First-principles data

[r2SCAN+rVV10] orthorhombic CsHgPuSe₃ [Cmcm, #63]: mean net atomic charge of Cs from Bader analysis = 0.81 e, mean net atomic charge of Hg from Bader analysis = 0.23 e, mean net atomic charge of Pu from Bader analysis = 1.73 e, mean net atomic charge of Se from Bader analysis = -0.92 e
[r²SCAN] orthorhombic La₃Ru₈B₆ [Fmmm, #69]: La 5d PDOS per atom integrated over occupied states = 2.0, barycentre of the filled part of the La 5d band referenced to the Fermi energy = -2.64 eV, La 4f PDOS per atom integrated over occupied states = 0.2, barycentre of the filled part of the La 4f band referenced to the Fermi energy = -1.60 eV, Ru 4d PDOS per atom integrated over occupied states = 7.2, barycentre of the filled part of the Ru 4d band referenced to the Fermi energy = -2.38 eV
[r²SCAN] monoclinic Au₁₂In₅Si₂ [C2/m, #12]: Au 5d PDOS at EF (states/eV/Au atom) = 0.064, In 5s PDOS at EF (states/eV/In atom) = 0.084, In 5p PDOS at EF (states/eV/In atom) = 0.27, Si 3p PDOS at EF (states/eV/Si atom) = 0.30
[r²SCAN] hexagonal MnGa₂Al₆ [P-62m, #189]: local magnetic moment on Mn = 2.82 μ_B